Simulation summary

[r2SCAN+rVV10] Tl2HfCl2F4 (C2/m, no. 12): EFG tensor eigenvalue V_zz for Tl = 5.61 ×10²¹ V/m², EFG asymmetry parameter η at the Tl site = 0.56, EFG tensor eigenvalue V_zz for Hf = 40.1 ×10²¹ V/m², EFG asymmetry parameter η at the Hf site = 0.26, Hf quadrupolar coupling constant C_Q (absolute value) = 3265 MHz, highest-frequency Hf NQR line = 695 MHz
[r2SCAN] CaPt4Zn8 (I4/mmm, no. 139): average QTAIM charge of Ca = 1.43 e, average QTAIM charge of Pt = -1.03 e, average QTAIM charge of Zn = 0.33 e